DFT results

HSE06 ΔSCF on r²SCAN geometries gives a Ga atom (neighbours O at 1.90, 1.91, 1.97 and 2.05 Å; H at 1.57 Å; nearest metal Ga at 3.04 Å; 1.57 Å from the defect) at interstitial H (charge -1; as H on metal; nearest metals Ga at 1.6 Å, Ga at 2.5 Å, Ga at 3.0 Å, Ga at 3.2 Å and Ga at 3.3 Å) in amorphous Ga₂O₃ (remark: not checked against measurements; a learned potential made the glass; usually not the lowest form at this charge; includes a lasting rearrangement of the glass; without the cell's charged background, about 0.2 eV higher per unit of positive charge) a core-electron binding energy shift ΔCEBE of Ga 2p from the Ga mean in the defect-free film of -0.68 eV.